DFT results

Compound & System & Functional & Shortest bond from adsorbate C to surface Ir [Å] \\
\hline
ZnEt2 adsorbed on bare Ir(111) & coverage 0.98 per nm², reacted: split into ZnC2H5 (on Ir) and C2H5 (on Ir), 1 Zn-C bond opened & rev-vdW-DF2 & 2.14 \\